Computed values

With PET-OMAD-S (machine-learned potential), we obtain for ZnPd3 (#221) (+1.5% biaxial strain in the (001) plane, other dimensions held) an energy relative to the unstrained cell of 6.327 meV/atom and a mean in-plane stress, positive in tension of 4.588 GPa.